Calculated properties

Formula  Symmetry  Functional  V/N [Å3/atom]
gamma-MoC  P-6m2  PET-OMAD-S (machine-learned potential)  10.2
monoclinic ordered Sn₀.₁₂₅Ge₀.₂₅Si₀.₆₂₅  No. 8  AM05  22.6
cubic Cl1 Eu4 F7  No. 215  SevenNet-l3i5 (machine-learned potential)  18.3
triclinic As1 B1 Cs1 O8 P1 Zn1  No. 1  MACE-MPA-0 (machine-learned potential)  15.9